First-principles data

a mean-field microkinetic model on r2SCAN+rVV10//rev-vdW-DF2 (worse than guessing on published processes) predicts that thermal atomic layer deposition of Mo on Mo(110) from MoO2F2 and SiH4, with MoO2F2 dosed first (doses: 10 Pa for 2 s then 100 Pa for 10 s, with 5 s purges) (remark: this model missed its lab check; saturation is unsure, as dense layers rebuild the surface; no growth of Mo, with solid Si favoured; that may be false, as this functional puts deposition too far uphill) has a net number of Mo atoms deposited per unit area per cycle at 100 °C of 0.00 atoms/nm², a net number of Mo atoms deposited per unit area per cycle at 200 °C of 0.00 atoms/nm², a net number of Mo atoms deposited per unit area per cycle at 300 °C of 0.00 atoms/nm² and a net number of Mo atoms deposited per unit area per cycle at 400 °C of 0.00 atoms/nm².
a mean-field microkinetic model on optB88-vdW//rev-vdW-DF2 (worse than guessing on published processes) gives thermal ALD of Mo3Si on Si-terminated Mo3Si(110) from MoCl5, then SiH2Cl2 (doses: 10 Pa for 2 s then 100 Pa for 10 s, with 5 s purges) (remark: this model missed its lab check; some by-products' volatility is assumed; self-limited growth, off the film's composition; the amount may depend on the film's assumed reach) a net number of Mo atoms deposited per unit area per cycle at 300 °C of 1.9 atoms/nm² and a net number of Si atoms deposited per unit area per cycle at 300 °C of 3.8 atoms/nm².
a mean-field microkinetic model on optB88-vdW//rev-vdW-DF2 (worse than guessing on published processes) gives MoI4/SiHCl3/H2 thermal ALD of MoSi2 (dosed in that order) on Si-terminated t-MoSi2(112) (t = tetragonal) (doses: 10 Pa for 2 s then 100 Pa for 10 s then 100 Pa for 10 s, with 5 s purges) (remark: this model missed its lab check; growth from the precursor alone may be false; unlimited, CVD-like growth from an endless supply of gas, off the film's composition, with solid MoI2 favoured) a net number of Mo atoms deposited per unit area per cycle at 400 °C of 6.8 atoms/nm² and a net number of Si atoms deposited per unit area per cycle at 400 °C of 0.028 atoms/nm².